{"formula": "La3YPt8", "sg": "Cm", "case": "Pt-site Ag (Ag_Pt) (site 1 of 4), sublattice concentration 1/24", "xc": "DFT-PBEsol", "density of states within about 0.4 eV of the Fermi level [states/eV per atom]": 0.497}
{"formula": "Cd2STe(010) surface", "sg": "Pmc2_1", "case": "22.5 Å thick film", "xc": "DFT-HSE06", "electron affinity [eV]": 4.3}
{"formula": "Ba4Ti3SnS12", "sg": "I4mm", "xc": "DFT-HSE06", "calculated band gap [eV]": 0.7}
{"formula": "Ag3PSe4", "sg": "Pmn2_1", "case": "Ag-site Te (Te_Ag) (site 1 of 2), sublattice concentration 1/12", "xc": "DFT-HSE06", "substitution energy [eV]": 1.6}